Calculated properties

- a-SiO$_{2}$ slab with a surface OH concentration of 4.1 per nm², reaction O-H* + O-In(OH)2* → (O)2In(OH)* + H2O (condensation; following O-H* + InMe3 → O-InMe2* + CH4 and then O-InMe2* + H2O → O-InMe(OH)* + CH4 and then O-InMe(OH)* + H2O → O-In(OH)2* + CH4; the grafted In is bonded to one O and one OH of the surface), A$_{cell}$ = 1.45 nm²: HSE06-D3(BJ)//r²SCAN+rVV10 (remark: one patch of a glass that a learned potential made) position of the reacted slab's lowest empty electronic state relative to E$_{vac}$ after release of any product gas -3.01 eV